Computed values

Crystal & Symmetry & Case & Method & Remark & Result \\
\hline
WMo3N4 & P-6m2 & neutral W vacancy, 32-atom cell & DFT-PBEsol & - & DOS near E$_F$ (about ±0.4 eV) 0.366 states/eV per atom \\
WTaS$_2$Se$_2$ & P3m1 & - & PBE+D3(BJ) & - & DOS near E$_F$ (about ±0.4 eV) 0.352 states/eV per atom \\
post-perovskite calcium iridate & - & neutral point defect $\mathrm{v_{Ir}}$, 30-atom supercell & SCAN & doubtful & DOS near E$_F$ (about ±0.4 eV) 0.262 states/eV per atom; spin polarisation of the electronic states near the Fermi level -4.32 %; total spin moment per cell 3.868 Bohr magnetons; maximum local spin moment 1.087 Bohr magnetons \\
Y$_2$BiO$_2$ & I4/mmm & with -0.75% equibiaxial strain parallel to (001) in the ordered crystal's frame & r2SCAN+SOC & - & DOS near E$_F$ (about ±0.4 eV) 0.123 states/eV per atom \\
PtNiCu$_6$ & P4/mmm & point defect $\mathrm{Zn_{Ni}}$, substitution level 1/4 & DFT-r2SCAN & - & DOS near E$_F$ (about ±0.4 eV) 0.378 states/eV per atom \\
Nb3Al8 & C2/m & - & r2SCAN+rVV10 & - & DOS near E$_F$ (about ±0.4 eV) 0.385 states/eV per atom \\
Co$_3$NiGeSi$_3$ & R3 & point defect $\mathrm{Cu_{Ge}}$, substitution level 1/4 & r2SCAN+SOC & - & DOS near E$_F$ (about ±0.4 eV) 0.311 states/eV per atom \\
Ta2W & P4/mmm & - & DFT-r2SCAN & - & DOS near E$_F$ (about ±0.4 eV) 0.872 states/eV per atom \\
ZrTe2 & P-3m1 & I substituting for Te, under +1% of biaxial strain in the (0001) plane, 25% I & DFT (LDA) & - & DOS near E$_F$ (about ±0.4 eV) 0.472 states/eV per atom \\
WIrO$_4$ & Cmmm & - & DFT-PBEsol & - & DOS near E$_F$ (about ±0.4 eV) 0.301 states/eV per atom \\
GeSi7 & R3 & Al substituting for Si (site 1 of 3), under -1.5% of biaxial strain in the (0001) plane ({111} on the underlying cubic axes), 1 in 28 & DFT (LDA) & - & DOS near E$_F$ (about ±0.4 eV) 0.146 states/eV per atom \\
Zr$_8$CN$_7$ & C2/m & - & DFT-PBE & - & DOS near E$_F$ (about ±0.4 eV) 0.306 states/eV per atom \\
MnP-type platinum silicide & - & neutral point defect $\mathrm{H_{i}}$, 32-atom supercell & DFT-PBE & - & DOS near E$_F$ (about ±0.4 eV) 0.268 states/eV per atom \\
CoNi$_3$Si$_8$ & Pm$\bar{3}$m & neutral point defect $\mathrm{Co_{i}}$, 24-atom supercell & DFT-PBE & - & DOS near E$_F$ (about ±0.4 eV) 0.241 states/eV per atom \\
HfZrTi2N4 & P2/m & - & DFT-PBE & - & DOS near E$_F$ (about ±0.4 eV) 0.403 states/eV per atom \\
CSi$_3$ & P3m1 & neutral point defect $\mathrm{v_{Si}}$ (next to 3 C), 36-atom supercell & AM05 & - & DOS near E$_F$ (about ±0.4 eV) 0.145 states/eV per atom \\
TaMoSe$_4$ & P$\bar{6}$m2 & neutral point defect $\mathrm{Cu_{i}}$, 24-atom supercell & DFT (LDA) & doubtful & DOS near E$_F$ (about ±0.4 eV) 0.281 states/eV per atom \\
CoCuAl$_2$ & P4/mmm & neutral point defect $\mathrm{v_{Cu}}$, 32-atom supercell & DFT-PBEsol & - & DOS near E$_F$ (about ±0.4 eV) 0.430 states/eV per atom; spin polarisation of the electronic states near the Fermi level 3.07 %; maximum local spin moment 0.352 Bohr magnetons \\
SnPtS$_2$Te$_2$ & P2/m & - & DFT (LDA) & - & DOS near E$_F$ (about ±0.4 eV) 0.301 states/eV per atom \\
TaWSi$_4$ & Cmmm & point defect $\mathrm{Ti_{Ta}}$, substitution level 1/6 & DFT-r2SCAN & - & DOS near E$_F$ (about ±0.4 eV) 0.240 states/eV per atom \\
NbWSe$_4$ & - & point defect $\mathrm{Bi_{Nb}}$ in a sheet, Bi doping level: 16.7% & GFN1-xTB (tight binding) & - & DOS near E$_F$ (about ±0.4 eV) 0.678 states/eV per atom \\
Rb2Cd8As5P & Pm & - & DFT-PBE & doubtful & DOS near E$_F$ (about ±0.4 eV) 0.067 states/eV per atom \\
TaMoS$_2$Se$_2$ & P$\bar{6}$m2 & with -3% equibiaxial strain parallel to (0001) in the ordered crystal's frame & rev-vdW-DF2 & doubtful & DOS near E$_F$ (about ±0.4 eV) 0.451 states/eV per atom \\
Ti$_4$GaAl$_3$ & Cmmm & - & DFT-PBE & - & DOS near E$_F$ (about ±0.4 eV) 0.830 states/eV per atom \\
TiWAl2Sn2 & Cc & - & PBEsol+SOC & - & DOS near E$_F$ (about ±0.4 eV) 0.544 states/eV per atom \\
B2 ZrRu & Pm-3m & - & optB86b-vdW & - & DOS near E$_F$ (about ±0.4 eV) 0.377 states/eV per atom \\
TiVO$_4$ & Cmmm & neutral point defect $\mathrm{Va_{Ti}}$, 24-atom supercell & DFT-PBEsol & doubtful: the average over energy may be far from the value at the Fermi level itself, and can even change the other way & DOS near E$_F$ (about ±0.4 eV) 0.044 states/eV per atom \\
A15 triniobium aluminide & Pm$\bar{3}$n & - & TPSS & - & DOS near E$_F$ (about ±0.4 eV) 1.286 states/eV per atom \\
TaNbC$_2$ & P$\bar{6}$m2 & neutral point defect $\mathrm{v_{Nb}}$, 32-atom supercell & DFT-PBE & - & DOS near E$_F$ (about ±0.4 eV) 0.323 states/eV per atom \\
Ti$_3$Ta$_3$Al$_2$C$_4$ & P3m1 & - & SCAN & - & DOS near E$_F$ (about ±0.4 eV) 0.302 states/eV per atom \\
V2MoWO8 & P1 & - & DFT-r2SCAN & - & DOS near E$_F$ (about ±0.4 eV) 0.233 states/eV per atom; spin polarisation of the electronic states near the Fermi level 77.19 %; maximum local spin moment 1.800 Bohr magnetons \\
orthorhombic ReMo2WSe8 & Imm2 & - & PBE+D3(BJ) & - & DOS near E$_F$ (about ±0.4 eV) 0.216 states/eV per atom \\